Calculations on a Hf atom (in C11H13Hf; bonded to 11 C, and to O of the surface) of the adsorbed product of the step O-H* + HfCp2Me2 → O-Hf(C5H5)2Me* + CH4 on OH-terminated α-cristobalite SiO₂(101) bearing 4.9 single Si–OH groups per square nanometer (θ = 0.61 nm⁻²) with r2SCAN+rVV10 (remark: the product may have lower forms) yield a shortest bond length Hf-C of 2.26 Å, a longest bond length Hf-C of 2.54 Å, a bond length Hf-O (to the surface) of 1.99 Å and a height above the adsorbate-free surface's top heavy atom of 2.1 Å.